{"formula": "aqueous Si-O scission with H2F3⁻ as the etching species (Si(OH)F2-OSiH3 cluster for SiO2)", "case": "associative attack at 1 molar etchant, with 3 more water molecules included explicitly", "xc": "ωB97M-V/C-PCM//B3LYP-D4", "remark": "this method missed its lab check", "G_rel of the 3rd intermediate (adduct, T = 25 °C, zero at isolated reactants) [kJ mol⁻¹]": -17.9, "ΔG(INT4) vs. separated reactants (adduct, 25 °C) [kJ mol⁻¹]": -15.9, "Gibbs energy of the fifth transition state relative to the separated reactants (Si-O breaks and H transfer, 25 °C) [kJ/mol]": 3.9, "free energy of the product complex with respect to the isolated reactants at 25 °C [kJ mol⁻¹]": -39.2}
{"formula": "clean (0001) surface of ruthenium", "case": "C atom (in C8H20N2Si; bonded to N and 3 C; C-N 1.48 Å, C-C 1.53 Å) of reacted SiH2(NHtBu)2 (split into C8H21N2Si (on Ru) and H (on Ru)), adsorbate coverage of 0.63 per nm²", "xc": "r²SCAN on r²SCAN+rVV10 geometries", "remark": "other products may be lower; a charge-transfer final state, so the main line may lie higher", "final-state partial charge on C from Bader analysis, including the charge of the core hole [e]": -0.68, "adsorbate's uptake of Bader electrons in response to core ionisation (overstates the charge transfer)": 0.49}
{"formula": "nickel monosilicide", "sg": "#62", "case": "magnesium replacing silicon", "xc": "PBEsol", "remark": "not checked against measurements", "formation energy relative to the most stable Mg site in the extreme Ni-rich limit, where a native defect has zero formation energy [eV]": 0.00, "formation energy relative to the most stable Mg site in the extreme Si-rich limit, where a native defect has zero formation energy [eV]": 0.66, "ΔE_f relative to the most stable Mg site (midpoint chemical potentials) [eV]": 0.00}
{"formula": "amorphous InGaZnO4", "case": "In atom (bonded to 5 O; 2.71 Å from the defect) at interstitial H (charge -1; as H on metal; nearest metals Ga at 1.6 Å, In at 2.1 Å, In at 2.7 Å, Zn at 3.3 Å and In at 3.4 Å)", "xc": "r2SCAN", "remark": "such values missed their lab check, which had only other elements; a learned potential made the glass; usually not the lowest form at this charge", "QCC C_Q for In-115 [MHz]": 403, "asymmetry parameter η of the electric field gradient tensor": 0.47}
{"formula": "Cu substituting for Al at the Σ5 (310)[001] symmetric tilt grain boundary in CsCl-type NiAl", "case": "substituting on the most open Al site, one solute atom per 0.78 nm²", "xc": "r2SCAN", "remark": "not checked against measurements", "segregation energy relative to a substitutional site in bulk NiAl (negative = favorable segregation) [eV]": 0.04}
{"formula": "am-In2O3", "case": "O atom (of a hydroxyl; neighbours In at 2.17 Å (which has 6 O), In at 2.35 Å (6 O); H at 0.995 Å; 0.99 Å from the defect) at interstitial H (charge +1; as a hydroxyl; nearest metals In at 2.4 Å, In at 2.4 Å, In at 2.8 Å, In at 2.9 Å and In at 3.3 Å), smeared by 1 eV, energy axis anchored to the peak position measured for ZnO", "xc": "r²SCAN with half a core hole", "remark": "such values missed their lab check; a learned potential made the glass", "energy of the 5th of 5 peaks in the oxygen K-edge X-ray absorption spectrum [eV]": 545.0}
{"formula": "amorphous SiO2 with 4.1×10¹⁴ OH/cm²", "case": "reaction O-[C6H12BO2]* + MoCl5 → O-MoCl4* + [C6H12BO2]Cl at a full inhibitor layer of pinacolborane (bound by HBpin + H* → BC6H12O2* + H2; 2.8 per nm²), less one molecule per cell,, simulation cell cross-section 1.45 nm²", "xc": "rev-vdW-DF2//r²SCAN+rVV10", "remark": "not checked against measurements; one patch of a glass that a learned potential made; the slab has a lower form", "energy of the transition state with respect to the separated reactants [eV]": 1.20, "energy barrier with respect to the adsorbed state [eV]": 1.87, "energy change of reaction from isolated reactants to adsorbed products [eV]": 0.36, "overall reaction energy, separated reactants to separated products [eV]": 1.00}
{"formula": "gas-phase reaction CF3CHCHC(CF3)O → CF2CCHC(CF3)O + HF", "xc": "transition-state theory on ωB97M-V//PBE0-D3(BJ) with Lindemann falloff", "remark": "this method missed its lab check on main-group rates", "log10(k_uni/s⁻¹) at 300 °C, 100 Pa N2 buffer gas": -15.3}